Computed values

With PBEsol ΔSCF on r2SCAN+rVV10 geometries, we obtain for a Sb atom (in C4H9O2Sb; bonded to 2 O, and to O of the surface) of the adsorbed product of the step O-Sb(OEt)2* + H → O-Sb(OEt)(OCHMe)* + H2 (earlier: Sb(OEt)3 binds at O-H and loses OEt as EtOH) on α-cristobalite SiO2 (101) with silanol number α_OH = 4.9 nm⁻² (single silanols) (adsorption density 0.61 nm⁻²) (remark: its lab check passed, but had no case like this; its calibration, in a metal, may not carry over; the product may have lower forms; less sure, as electrons probably drifted into a level that the hole pulls down) a core-level Sb 3d5/2 binding energy (from the vacuum level of the adsorbate-free surface, calibrated to one measured line) of 535.97 eV.